- Fe7Al intermetallic in Fm-3m: PBEsol formation energy 0.01 eV per atom
- Sc4PdCu2Ga intermetallic in R-3m: r²SCAN formation energy -0.56 eV per atom
- Hf2TiCr3C2 (hafnium titanium chromium carbide) in P3m1: PBEsol formation energy -0.10 eV per atom
- VPt2S6 in R-3, spins ferromagnetic: HSE06 (remark: doubtful: it includes the strain energy of another functional's geometry) formation energy -0.55 eV per atom